| compound | symmetry | method | remark | calculated band gap [eV] |
|---|---|---|---|---|
| trigonal Li14Mn2Se9 | P-3 | HSE06 | - | 3.5 |
| Na2PuBr6 | Pnnm | HSE06 | - | 2.1 |
| monoclinic DyErO2Te | P21/m | r2SCAN | 4f levels left out | 2.2 |
| rhombohedral TlTmTe2 | R-3m | HSE06 | 4f levels left out | 1.0 |
| LiMnP | P4/nmm | HSE06 | - | 1.4 |
| tetragonal Rb4IrO5 | I4 | HSE06 | - | 2.4 |
| monoclinic CoAlF5 | C2/m | HSE06 | - | 5.2 |
| cubic Ca4Mg4Ru3H22 | P-43m | HSE06 | - | 3.9 |
| rhombohedral Ca3Y3MnS8 | R-3m | r2SCAN | - | 0.0 |
| monoclinic K2Cr2VS6 | C2/m | HSE06 | - | 0.9 |
| monoclinic Pb2Mo(PO4)(P2O7) | P21/c | HSE06 | - | 4.0 |
| tetragonal CeTeCl | P4/nmm | HSE06 | - | 1.2 |